DFT results

Ti₃FePd₁₂ in P6̄m2 by r2SCAN → shortest Pd–Pd bond length 2.74 angstrom, Ti–Pd nearest-neighbor distance 2.74 angstrom, Fe–Pd nearest-neighbor distance 2.75 angstrom
SrPt₂In in Pmma by r2SCAN → Pt–In nearest-neighbor distance 2.69 angstrom, shortest Pt–Pt bond length 2.78 angstrom, Sr–Pt nearest-neighbor distance 3.03 angstrom
BaPd6O12 in C2/m by r2SCAN → Pd–O nearest-neighbor distance 1.98 angstrom, Ba–O nearest-neighbor distance 2.73 angstrom
IrAsP in P2₁ by r2SCAN → Ir–P nearest-neighbor distance 2.32 angstrom, As–P nearest-neighbor distance 2.35 angstrom
MoMnPd₄ in P4/mmm by r2SCAN → Mn–Pd nearest-neighbor distance 2.68 angstrom, Mo–Pd nearest-neighbor distance 2.74 angstrom
KNaLa₂Br₈ in P2/m by r2SCAN+rVV10 → La–Br nearest-neighbor distance 2.88 angstrom, Na–Br nearest-neighbor distance 2.91 angstrom, K–Br nearest-neighbor distance 3.17 angstrom
Mg₈Ag in I4/mmm by r2SCAN → Mg–Ag nearest-neighbor distance 2.99 angstrom, shortest Mg–Mg bond length 3.05 angstrom
KZnGaCl4 in P21/m by r2SCAN+rVV10 → Zn–Cl nearest-neighbor distance 2.24 angstrom, Ga–Cl nearest-neighbor distance 2.85 angstrom, K–Cl nearest-neighbor distance 3.09 angstrom